First-principles data

Formula  System  Method  Remark  Result
substitutional hafnium (Hf_Al) near the interface in an amorphous HfO<sub>2</sub>-on-Al<sub>2</sub>O<sub>3</sub> stack, both layers amorphous  z = 1.1 Å into a-Al<sub>2</sub>O<sub>3</sub> (z = 0 at interface 1), bonding neighbors: 5 O  HSE  one site in one model; a metastable level; not converged with the cell's size; this method missed its lab check  transition level above valence band of amorphous HfO2 (0/-1) 4.54 eV; transition level below conduction band of amorphous HfO2 (0/-1) 1.01 eV; transition level above valence band of amorphous Al2O3 (0/-1) 4.65 eV; transition level below conduction band of amorphous Al2O3 (0/-1) 0.78 eV
interstitial oxygen near the interface between amorphous HfO<sub>2</sub> and the underlying amorphous SiO<sub>2</sub>  in a-HfO<sub>2</sub> 1.0 Å from interface 2, nearest neighbours 2 Hf + 1 O when q = +2, 2 Hf + 1 Si when q = -2  HSE  one site in one model; the defect moves or rebonds away from this site; not converged with the cell's size; this method missed its lab check  transition level above valence band of amorphous HfO2 (0/-2) 2.26 eV; transition level below conduction band of amorphous HfO2 (0/-2) 3.29 eV; transition level above valence band of amorphous SiO2 (0/-2) 2.74 eV; transition level below conduction band of amorphous SiO2 (0/-2) 4.73 eV
substitutional tin (Sn_Ga) near the interface in an amorphous HfO<sub>2</sub>-on-InGa<sub>3</sub>Zn<sub>2</sub>O<sub>8</sub> stack, both layers amorphous  z = 0.4 Å into a-InGa<sub>3</sub>Zn<sub>2</sub>O<sub>8</sub> (z = 0 at interface 2), bonding neighbors: 4 O  HSE  one site in one model; one charge is only metastable; the glass itself may hold the carrier; not converged with the cell's size; this method missed its lab check  transition level above valence band of amorphous HfO2 (0/-1) 2.82 eV; transition level below conduction band of amorphous HfO2 (0/-1) 2.73 eV
a Ga vacancy near the interface of HfO2 on GaN(0001)  4.2 Å into the GaN from interface 2, the N face, (000-1), of GaN against HfO2, at a site bonded to 4 N  HSE  one site in one model; this method missed its lab check  transition level above valence band of amorphous HfO2 (-2/-3) 2.66 eV; transition level below conduction band of amorphous HfO2 (-2/-3) 2.89 eV
an As vacancy near the interface of HfO2 on In-terminated InAs(001)  8.1 Å into the InAs from interface 1, the upper cation-terminated (001) face of InAs against HfO2, at a site bonded to 4 In  HSE  one site in one model; one charge is only metastable; includes a wider rearrangement of the stack; not converged with the cell's size; this method missed its lab check  transition level above valence band of amorphous HfO2 (-2/-3) 3.56 eV; transition level below conduction band of amorphous HfO2 (-2/-3) 2.00 eV